Compound; Space group; Case; Method; Calculated width of the largest electronic gap close to EF [eV]; Calculated E_LUMO − E_HOMO [eV]
Ca2BiTaO6; R-3; neutral Ca vacancy, 30-atom cell; r²SCAN; 2.148; 0.755